First-principles data

HSE06 run on 4H-silicon carbide, Au_Si defect, 4H polytype, charge -1, spin 1, on the hexagonal site of Si, about Cs symmetry, nucleus: C with 3 Si at 1.83 to 1.84 Å and 1 Au at 2.14 Å, 2.14 Å from the atom with the most spin, mean of 2 alike (remark: the ground state is unsure) finished: isotropic ¹³C hyperfine coupling a = 20.8 MHz, axial ¹³C hyperfine coupling b (A∥ = a + 2b) = 15.0 MHz, net spin on the atom (in its Voronoi cell) = 0.339 electrons, net s spin on the atom (in its PAW sphere) = 0.012 electrons, net p spin on the atom (in its PAW sphere) = 0.181 electrons